Simulation summary

- bare (100) face of TiN, reaction Hf(OiPr)4 → C12H27HfO4* + H* (by C-H scission, on the surface's metal atoms; Hf(OiPr)4 = tetraisopropoxohafnium), 1.78 nm² cell, gas at 10 Pa: transition-state theory on r²SCAN+rVV10 (remark: this method missed its lab check on sticking probabilities; assumes that the H is carried off) log10 of the net rate per site in s⁻¹, ignoring competing reactions (150 °C) -7.5, log10 of the net rate per site in s⁻¹, ignoring competing reactions (250 °C) -3.7, log10 of the net rate per site in s⁻¹, ignoring competing reactions (350 °C) -1.1, log10 of the net rate per site in s⁻¹, ignoring competing reactions (450 °C) 0.8
- amorphous Al2O3 with 7.2×10¹⁴ OH/cm², reaction O-H* + MoCl5 → O-MoCl4* + HCl at a full inhibitor layer of hexanethiol (bound by HexSH + OH* → C6H13S* + H2O; 4.5 per nm²), less one molecule per cell,, 1.11 nm² cell, gas at 10 Pa: transition-state theory on HSE06-D3(BJ)//r²SCAN+rVV10 (remark: not checked against measurements; one patch of a glass that a learned potential made; the slab has a lower form; with estimated vibrations) log10 of the net rate per site in s⁻¹, ignoring competing reactions (250 °C) -9.0, log10 of the net rate per site in s⁻¹, ignoring competing reactions (400 °C) -7.5, log10 of the net rate per site in s⁻¹, ignoring competing reactions (550 °C) -6.6
- clean Cu(111) surface, reaction [C4H9S]* + Hf(MeCp)2Me(OMe) → Me* + [C4H9S]Hf(MeCp)2(OMe) (Hf(MeCp)2Me(OMe) = methoxo(methyl)bis(methylcyclopentadienyl)hafnium) at a full inhibitor layer of butanethiol (bound by BuSH → C4H9S* + ½ H2; 6.1 per nm²), less one molecule per cell,, 1.48 nm² cell, gas at 10 Pa: transition-state theory on r²SCAN+rVV10 (remark: not checked against measurements; from a constrained structure, not a true saddle; the final products' energy is unknown; with estimated vibrations) log10 of the net rate per site in s⁻¹, ignoring competing reactions (150 °C) -43.9, log10 of the net rate per site in s⁻¹, ignoring competing reactions (250 °C) -36.1, log10 of the net rate per site in s⁻¹, ignoring competing reactions (350 °C) -30.9
- dehydrated amorphous SiO2 with 1.4 free OH groups per nm² and strained, exposed Si atoms, reaction HfCl4 → HfCl3* + Cl* at a full inhibitor layer of aniline (bound by aniline → C6H6N* + H*; 1.4 per nm²), 1.45 nm² cell, gas at 10 Pa: transition-state theory on r²SCAN+rVV10 (remark: not checked against measurements; an unconfirmed saddle; one patch of a glass that a learned potential made; the product can fall back, so it assumes a further step that takes 1 s; the slab has a lower form; with estimated vibrations) log10 of the net rate per site in s⁻¹, ignoring competing reactions (150 °C) -7.8, log10 of the net rate per site in s⁻¹, ignoring competing reactions (250 °C) -8.3, log10 of the net rate per site in s⁻¹, ignoring competing reactions (350 °C) -9.0
- bare W(110), reaction MoCl5 → MoCl4* + Cl* at a full inhibitor layer of 1,3-dimethylimidazol-2-ylidene (bound by IMe → C5H7N2* + ½ H2; 3.4 per nm²), 1.48 nm² cell, gas at 10 Pa: transition-state theory on rev-vdW-DF2//r²SCAN+rVV10 (remark: not checked against measurements; an unconfirmed saddle; the inhibitors move aside, over an unknown barrier; the product can fall back, so it assumes a further step that takes 1 s; with estimated vibrations) log10 of the net rate per site in s⁻¹, ignoring competing reactions (250 °C) 4.1, log10 of the net rate per site in s⁻¹, ignoring competing reactions (400 °C) 4.0, log10 of the net rate per site in s⁻¹, ignoring competing reactions (550 °C) 3.6
- clean Ru(0001) surface, reaction HfCp(NMe2)3 → C11H22HfN3* + H* (by C-H scission; HfCp(NMe2)3 = (cyclopentadienyl)tris(dimethylamido)hafnium) at a full inhibitor layer of butanethiol (bound by BuSH → C4H9S* + ½ H2; 5.7 per nm²), 1.57 nm² cell, gas at 10 Pa: transition-state theory on optB88-vdW//r²SCAN+rVV10 (remark: not checked against measurements; a surface atom is drawn up, over an unknown barrier; from a constrained structure, not a true saddle; the final products' energy is unknown; the inhibitors move aside, over an unknown barrier; with estimated vibrations) log10 of the net rate per site in s⁻¹, ignoring competing reactions (150 °C) -66.7, log10 of the net rate per site in s⁻¹, ignoring competing reactions (250 °C) -55.3, log10 of the net rate per site in s⁻¹, ignoring competing reactions (350 °C) -47.5
- model native oxide of Cu: Cu2O(100), bridging OH coverage 5.6 per nm², reaction RuCp2 → C10H9Ru* + H* (by C-H scission; RuCp2 = bis(cyclopentadienyl)ruthenium), 1.43 nm² cell, gas at 10 Pa: transition-state theory on optB88-vdW//r²SCAN+rVV10 (remark: r2SCAN+rVV10 missed its lab check on sticking probabilities; a by-product's leaving isn't counted; a higher saddle may lie on the way; the product can fall back, so it assumes a further step that takes 1 s) log10 of the net rate per site in s⁻¹, ignoring competing reactions (150 °C) -8.4, log10 of the net rate per site in s⁻¹, ignoring competing reactions (250 °C) -6.7, log10 of the net rate per site in s⁻¹, ignoring competing reactions (350 °C) -6.5, log10 of the net rate per site in s⁻¹, ignoring competing reactions (450 °C) -7.2
- bare Mo(110), reaction [CH3O3S]* + MoCl5 → Cl* + [CH3O3S]MoCl4* at a full inhibitor layer of methanesulfonic acid (bound by MeSO3H → CH3SO3* + ½ H2; 5.9 per nm²), 1.54 nm² cell, gas at 10 Pa: transition-state theory on rev-vdW-DF2//r²SCAN+rVV10 (remark: not checked against measurements; each molecule is taken to wait as the bound ion; from a constrained structure, not a true saddle; includes a rearrangement of the surface; the adsorbed precursor is ionized, so this holds only at about one per cell; the product can fall back, so it assumes a further step that takes 1 s; the top may be a constrained point on the way into the layer; with estimated vibrations) log10 of the net rate per site in s⁻¹, ignoring competing reactions (250 °C) -16.0, log10 of the net rate per site in s⁻¹, ignoring competing reactions (400 °C) -15.6, log10 of the net rate per site in s⁻¹, ignoring competing reactions (550 °C) -15.4